Calculated properties

ZrTi$_3$Nb$_2$Mn$_{12}$ in P$\bar{6}$2m, double counting: fixed, bands: r2scan, kelvin: 600 / r2SCAN+DMFT at 600 K with a fixed double counting, paramagnetic / paramagnetic DMFT band gap: 0.0 eV / largest dynamically screened local magnetic moment along a single axis in the paramagnetic phase (DMFT): 0.89 μ_B / largest single-axis instantaneous local moment from dynamical mean-field theory: 2.24 μ_B
Ba$_2$TiNbO$_6$ in I4$_1$/amd, double counting: following, bands: r2scan, kelvin: 600 / r2SCAN+DMFT at 600 K, paramagnetic / paramagnetic DMFT band gap: 0.0 eV / DMFT mass renormalization: 1.23 / Sommerfeld coefficient γ per formula unit from DMFT: 5.0 mJ/(mol K²) / largest dynamically screened local magnetic moment along a single axis in the paramagnetic phase (DMFT): 0.20 μ_B / largest single-axis instantaneous local moment from dynamical mean-field theory: 1.45 μ_B
TiNb$_4$Te$_2$S$_6$ in Cmce / PBEsol+DMFT at 600 K with a fixed double counting, paramagnetic / paramagnetic DMFT band gap: 0.0 eV / DMFT mass renormalization: 2.30 / Sommerfeld coefficient γ per formula unit from DMFT: 28.4 mJ/(mol K²) / largest single-axis instantaneous local moment from dynamical mean-field theory: 1.70 μ_B / largest dynamically screened local magnetic moment along a single axis in the paramagnetic phase (DMFT): 0.80 μ_B
Co$_3$Pt$_2$Cu$_3$ in P4mm, double counting: fixed, bands: r2scan, kelvin: 600 / r2SCAN+DMFT at 600 K with a fixed double counting, paramagnetic / paramagnetic DMFT band gap: 0.0 eV / largest dynamically screened local magnetic moment along a single axis in the paramagnetic phase (DMFT): 0.96 μ_B / largest single-axis instantaneous local moment from dynamical mean-field theory: 1.64 μ_B